a-InGaZnO₄ (cooling rate 270 K/ps), O atom (bonded to 2 In and 2 Ga; 3.14 Å from the defect) at interstitial H (charge -1; as a hydroxyl; nearest metals In at 2.6 Å, In at 2.7 Å, Ga at 2.8 Å, In at 2.8 Å and In at 3.0 Å); DFT (r2SCAN) (remark: not checked against measurements; a learned potential made the glass; metals trap two of the electrons, and in HSE06 such forms are almost never as stable as charge +1; includes a lasting rearrangement of the glass; without the cell's charged background, about 0.2 eV higher per unit of positive charge; with the core hole its sign may differ); initial-state ΔBE(O 1s) vs. the O mean in the defect-free film: 0.69 eV; defect-induced initial-state shift in the O 1s binding energy of the same atom: 0.14 eV